First-principles data

We ran r²SCAN on rhombohedral Y2TiCo16 [R3m] and found that its magnetization is 1.21 T and its spin polarization at the Fermi level is -52 %.
We ran r2SCAN+U on cubic Ba4SrFe3O12 [Im-3m] and found that its magnetization is 0.47 T and its spin polarization at the Fermi level is -53 %.
We ran r2SCAN+U+rVV10 on monoclinic K2LiTiBr6 [P2_1/c] and found that its magnetization is 0.042 T.
When Cs2Ag2VTe4 [C222] is calculated with r2SCAN+rVV10, the magnetization is 0.037 T and the spin polarization at the Fermi level is 100 %.
When Pd12Au3Ga [P4/mmm] is calculated with r²SCAN, the magnetization is 0.029 T and the spin polarization at the Fermi level is -10 %.
When CuCrRhSe4 [Imma] is calculated with r²SCAN, the magnetization is 0.20 T and the spin polarization at the Fermi level is 12 %. As measured, CuCrRhSe4 (spinel, Fd-3m) has a saturation moment per atom of 0.3 μB.
We ran r2SCAN+U+rVV10 on monoclinic CuPuBr5 [C2/c] and found that its magnetization is 0.20 T.
When Mn2Ni9Zn [P4/mmm] is calculated with r²SCAN, the magnetization is 1.05 T and the spin polarization at the Fermi level is -35 %.
We ran r2SCAN+U on Li2CeCoF8 [Cmmm] and found that its magnetization is 0.24 T.
When Co3OF5 [Cm] is calculated with r2SCAN+U, the magnetization is 0.11 T.
We ran r2SCAN+U on LiFeP3O9 [P212121] and found that its magnetization is 0.29 T.
When rhombohedral Pa3UO8 [R-3m] is calculated with r²SCAN, the magnetization is 0.36 T and the spin polarization at the Fermi level is 92 %.
We ran r²SCAN on tetragonal Ni9AlGe2 [P4/mmm] and found that its magnetization is 0.13 T and its spin polarization at the Fermi level is -74 %.
We ran r²SCAN on cubic CeBe13 [Fm-3c] and found that its magnetization is 0.070 T and its spin polarization at the Fermi level is 48 %.
We ran r2SCAN+rVV10 on C8H16Br2CuN8O2 [P21/c] and found that its magnetization is 0.031 T.
When Ti7P2S2 [Imm2] is calculated with r²SCAN, the magnetization is 0.035 T and the spin polarization at the Fermi level is -3 %.